Formula; Symmetry; Case; Functional; Result
(110)-oriented Ac1 Ge2 Ni1 surface; Cmcm; no spin; r2SCAN meta-GGA; E_surf 1.11 J m⁻²
Cl3 F1 Pd1 Tl2; Amm2; -; r2SCAN+rVV10; "ρ 5.84 g/cm3; E_compound − E_competing phases 20 meV/atom; cohesive energy Ec 3.19 eV per atom"
Si: the Si(001) surface with 2 Ge and 3 H added, structure 9bc0ac; -; -; PBEsol; energy change from the start -1.04 eV
TlSnI3 (thallium tin triiodide); Cmcm; -; r2SCAN+rVV10; cell volume per atom 39.4 Å^3/atom
(100)-oriented Ag1 Al1 Ge1 Se4 surface; I-4; -; r2SCAN+rVV10; E_surf 0.59 J m⁻²
Ca1 F6 Pb2; P-3; -; r2SCAN+rVV10; calculated energy gap 5.04 eV
niobium-doped WSe2 with a dopant concentration of 10^20.6 cm⁻³, grown at 1100 °C and anion share 0.65; -; -; HSE06 with charged-cell correction; acceptor ionization energy EA 0.139 eV
lone Zr in HfO2, 2 nm on 1.3 nm of SiO2; -; -; HSE06 hybrid DFT; E_binding 0.000 eV
ReRu3Si2; P4/mmm; -; r2SCAN meta-GGA; "E_compound − E_competing phases 32 meV/atom; N(EF) 0.35 per eV per atom"
Br6 Cd2 Hg1; R-3m; -; r2SCAN+rVV10; "ρ 5.76 g/cm3; cohesive energy Ec 2.24 eV per atom"
Al1 Li3 Se3; P3m1; As-on-Se substitution; the study of a defect in DD-RSH-CAM (on r2SCAN's structures); "donor level below the CBM (DD-RSH-CAM) 2.07 eV; acceptor charge transition level (CTL) of the defect above EV in DD-RSH-CAM 0.79 eV; deepest defect level from the nearest band edge (DD-RSH-CAM) 0.79 eV"
Pt5 Rh1 Sn2; I4mm; -; r2SCAN meta-GGA; cell volume per atom 16.1 Å^3/atom